When La2AlGaO6 in R-3 is calculated with LDA (remark: doubtful: it includes the strain energy of another functional's geometry), the excess enthalpy over a mechanical mixture of R3̄c LaAlO₃ and R3̄c LaGaO₃ is 3.831 meV per atom.